Simulation summary

revTPSS run on Hf2Ti3Ir (R-3m) (remark: doubtful: it includes the strain energy of another functional's geometry) finished: ΔH_f = -0.42 eV atom⁻¹
HISS run on tetragonal WRh₂Cu intermetallic (I4/mmm) finished: computed band gap = 0.00 eV
r2SCAN run on rhombohedral potassium rubidium copper arsenide (KRb₂Cu₃As₂) (R3̄m) finished: m_e* = 0.46 mₑ
r2SCAN run on hexagonal CaCuAl intermetallic (P6̄2m) finished: lattice constant a = 7.023 Å, unit-cell parameter c = 4.163 Å, mass per unit volume = 3.659 g/cm^3, mean NN distance = 2.761 Å
AFQMC run on CsKTe (F-43m) finished: E_coh per atom = 2.487 eV atom⁻¹
MS1 run on rhombohedral cesium yttrium indium bromide (CsYIn₂Br₆) (R3) finished: harmonic mean of the directional hole effective masses = 1.021 mₑ
MACE-MPA-0 (machine-learned potential) run on MgAl2S4 (P-42m) finished: ΔH_f = -1.18 eV atom⁻¹
r²SCAN-L run on trigonal calcium magnesium arsenide (CaMg₅As₄) (P3̄m1) finished: average volume per atom = 21.9 Å^3/atom